First-principles data

fluorinated rutile SnO2(110) surface (4.7 terminal F/nm², 4.7 bridging F/nm²), surface Sn atom (bonded to 4 O and 2 F; 2.1 Å below the surface's top heavy atom; one of 6 alike) by r²SCAN+rVV10 -> shortest bond length Sn-O 2.02 Å, longest bond length Sn-O 2.03 Å, bond length Sn-F 2.08 Å